Q: What does PBEsol give for the aluminum gallium phosphide Al₃GaP₄ (#215)?
A: The excess enthalpy over a mechanical mixture of F-43m AlP and F-43m GaP is 3.088 meV atom⁻¹.

Task: estimate the MACE-MPA-0+D3(BJ) (machine-learned potential) result for the aluminum gallium phosphide AlGaP₂ (#115).
Answer: excess enthalpy over a mechanical mixture of F-43m AlP and F-43m GaP 4.870 meV atom⁻¹

Task: estimate the r²SCAN result for AlGa3P4 (P-43m).
Answer: excess enthalpy over a mechanical mixture of F-43m AlP and F-43m GaP 2.766 meV atom⁻¹